Computed values

compound  space group  system  functional  result
GaAg₂Rb₃S₄  P2₁/c, #14  -  Boltzmann equation in r2SCAN+rVV10  share of the lattice thermal conductivity that is tunnelling between modes in r2SCAN with dispersion forces at 300 K 38 %; ratio of the best direction's lattice thermal conductivity to the worst's at 300 K by the Boltzmann equation in r2SCAN 1.20; lattice thermal conductivity in its worst direction at 300 K by the Boltzmann equation in r2SCAN 0.40 W/(m K); mean width of the phonons, as a share of their frequency, in r2SCAN with dispersion forces at 300 K 5.0 %; mean lattice thermal conductivity at 300 K by the Boltzmann equation in r2SCAN 0.44 W/(m K)
TlBi  Pmma  -  r2SCAN+rVV10  shear modulus 12 GPa; Young's modulus 32 GPa
Na2Cd3SnO6  Fddd  (103) surface  DFT (r2SCAN)  surface energy 0.70 J/m2
Ga₄KRb₃O₈  P2₁/c, #14  -  hybrid DFT (HSE06)  computed band gap 4.95 eV
Sn₂NaCsSb₂  R3m, #160  -  r2SCAN's bands fitted to HSE06's (with spin-orbit coupling)  band gap of the bands used, in HSE06 with spin-orbit coupling 0.38 eV
CuNdCsTe₃  P2₁/m, #11  -  r2SCAN, from the optical spectrum  plasma energy of the free electrons 1.67 eV
GaInP₂  Pmc2₁, #26  -  r2SCAN+rVV10  bulk modulus 79 GPa
TiZr₃O₄S₄  R3, #146  -  MPB, on r2SCAN with the gap of HSE06  least pitch of two waveguides at 532 nm 499 nm
SnTl₂Sb₃O₁₂  P312, #149  element: Tl  r2SCAN, with a core hole  mean Tl 4f7/2 binding energy with a core hole 116.70 eV; range of the Tl 4f7/2 binding energies over the sites 0.00 eV
NiFe₂H  P3̄m1, #164  -  DFT (r2SCAN)  net magnetic moment 1.54 μB/atom
Na₃SbTe₃  P2₁3, #198  -  r2SCAN+rVV10  change of the mean refractive index with pressure 135.73 10⁻³ per GPa; largest stress-optic coefficient 71.69 per TPa; largest acousto-optic figure of merit for longitudinal sound 547.83 10⁻¹⁵ s³/kg; largest Brillouin figure n⁷p²/ρv 5352 10⁻⁹ m² s/kg
Be₂Pt₂Mn  Immm, #71  -  DFT (r2SCAN)  net magnetic moment 0.00 μB/atom